{"compound": "tetragonal Zn4BeS5(100) surface", "space_group": "I-4m2, tetragonal", "system": "t_film = 7.4 Å", "method": "mBEEF", "remark": "doubtful: it includes the strain energy of another functional's geometry", "E_surf [J/m2]": 0.5}
{"compound": "AlB2-type Ga2Ba(11-20) surface", "space_group": "P6/mmm, hexagonal", "system": "t_film = 4.4 Å", "method": "vdW-DF-cx", "remark": "doubtful: it includes the strain energy of another functional's geometry", "E_surf [J/m2]": 0.9}
{"compound": "Au2In2Bi", "space_group": "Cmc21", "system": "(100) surface, 8.6 Å film", "method": "N12", "remark": "doubtful: it includes the strain energy of another functional's geometry", "E_surf [J/m2]": 0.6}
{"compound": "HfNbCSn", "space_group": "P63mc", "system": "(10-10) surface, 8.4 Å film", "method": "HSE06 hybrid DFT", "remark": "doubtful: it includes the strain energy of another functional's geometry", "E_surf [J/m2]": 2.5}
{"compound": "tetragonal MoTiNb2C4(100) surface", "space_group": "I-4m2, tetragonal", "system": "t_film = 11.0 Å", "method": "r2SCAN meta-GGA", "E_surf [J/m2]": 1.5}
{"compound": "rhombohedral Zn5Se3Te2(11-20) surface", "space_group": "R3m, rhombohedral", "system": "t_film = 8.2 Å", "method": "Stillinger-Weber (force field)", "E_surf [J/m2]": 0.8}
{"compound": "monoclinic Sc2Te3 (scandium(III) telluride)", "space_group": "P2_1/m, monoclinic", "system": "(010) face, t_film = 8.1 Å", "method": "SevenNet-l3i5 (machine-learned potential)", "E_surf [J/m2]": 0.5}
{"compound": "rutile MoO2", "space_group": "P42/mnm", "system": "(110) surface, 13.1 Å film", "method": "HSE06 hybrid DFT", "remark": "doubtful: it includes the strain energy of another functional's geometry", "E_surf [J/m2]": 1.3}
{"compound": "rhombohedral Al2Co2Ti(11-20) surface", "space_group": "R3m, rhombohedral", "system": "t_film = 6.9 Å", "method": "EAM (force field)", "remark": "doubtful: the cells may differ in a second way, such as a distortion that only some of them made, so their differences needn't come from the stated change", "E_surf [J/m2]": 1.5}
{"compound": "tetragonal Cu4Ni(110) surface", "space_group": "I4/m, tetragonal", "system": "t_film = 4.0 Å", "method": "HSE06 hybrid DFT", "remark": "doubtful: it includes the strain energy of another functional's geometry", "E_surf [J/m2]": 1.6}
{"compound": "trigonal MoCsTeO6(11-20) surface", "space_group": "P312, trigonal", "system": "t_film = 10.7 Å", "method": "r2SCAN meta-GGA", "E_surf [J/m2]": -0.1}
{"compound": "hexagonal GaCuMn(11-20) surface", "space_group": "P-6m2, hexagonal", "system": "t_film = 8.1 Å", "method": "DFT (PBEsol)", "E_surf [J/m2]": 1.7}
{"compound": "tetragonal GaRuZrSc(110) surface", "space_group": "P4mm, tetragonal", "system": "t_film = 6.9 Å", "method": "HSE06 hybrid DFT", "remark": "doubtful: it includes the strain energy of another functional's geometry", "E_surf [J/m2]": 1.9}
{"compound": "tetragonal MgCs2I4(100) surface", "space_group": "I4/mmm, tetragonal", "system": "t_film = 8.7 Å", "method": "r2SCAN meta-GGA", "E_surf [J/m2]": 0.1}
{"compound": "hexagonal IrLa(10-10) surface", "space_group": "P6_3/mmc, hexagonal", "system": "t_film = 3.8 Å", "method": "DFT (PBEsol)", "E_surf [J/m2]": 1.1}
{"compound": "orthorhombic AgW7(100) surface", "space_group": "Cmmm, orthorhombic", "system": "t_film = 4.7 Å", "method": "r2SCAN meta-GGA", "E_surf [J/m2]": 3.4}